HfSiC2 (#160), V_C^{×} center (next to 3 Hf and 1 Si), supercell size: 28 atoms, reference: pure elements by PET-OMat-S (machine-learned potential) → formation energy 0.80 eV
VPt2Si3 (#26), Pt_V^{×} center, supercell size: 24 atoms, reference: pure elements by PET-OMat-S (machine-learned potential) → formation energy 0.66 eV
6H-silicon carbide, O_i^{×} center, 48-atom cell, Si-rich growth conditions by WC (remark: doubtful: it includes the strain energy of another functional's geometry) → formation energy 1.01 eV
L12 Au3Cu, V_Au^{×} center, 32-atom cell, Au-rich growth conditions by PBEsol → formation energy 0.80 eV
HfTiSi4 (P2/c), neutral Ti vacancy, 24-atom cell, from the pure elements by PBE → formation energy 3.99 eV
LiAg2 (#164), V_Ag^{×} center, 27-atom cell, Li-rich growth conditions by MACE-MPA-0 (machine-learned potential) → formation energy 0.68 eV
Tl2ZnGeSe4 (I-42m), neutral Ge vacancy, 32-atom cell, from the pure elements by PBEsol → formation energy 4.11 eV
Hf3ZrO8 (Pmm2), neutral Hf vacancy (site 2 of 2), 24-atom cell, from the pure elements by SevenNet-l3i5 (machine-learned potential) → formation energy 15.98 eV
ordered W0.5Mo0.5S2 (#187), Mo_i^{×} center, 24-atom supercell at -3% equibiaxial strain parallel to (0001), pure elements as reservoirs by PET-OMat-S+D3(BJ) (machine-learned potential) → formation energy 1.68 eV
TaFeSb (#119), V_Sb^{×} center, -0.5% biaxial strain in the (001) plane of the ordered structure, 24-atom supercell, referenced to the pure elements by WC → formation energy 5.91 eV
KH2N (P21/m), neutral N interstitial, 32-atom cell, from the pure elements by PBEsol (remark: doubtful: it includes the strain energy of another functional's geometry) → formation energy 1.11 eV
CdHgSTe (#156), V_Cd^{×} center, +0.8% biaxial strain in the (0001) plane of the ordered structure, 36-atom supercell, referenced to the pure elements by PET-OMat-S (machine-learned potential) → formation energy 1.89 eV